| compound | symmetry | system | functional | remark | shortest interatomic distance d(Ta–Al) at the highest stress for pairs that were neighbours before straining [Å] | maximum Ta–Al bond length at peak stress (bonds as defined in the unstrained crystal) [Å] | shortest Al–Al bond length at peak stress among bonds present in the unstrained crystal [Å] | longest Al–Al bond length at peak stress (bonds as defined in the unstrained crystal) [Å] |
|---|---|---|---|---|---|---|---|---|
| TaAl3 | I4/mmm | D022 structure, under a constant hydrostatic tension of 2 GPa, in tension along [100], other stresses relaxed, stress and strain counted from the hydrostatic state | r2SCAN | past the first instability in r2SCAN | 2.79 | 3.09 | 2.82 | 3.07 |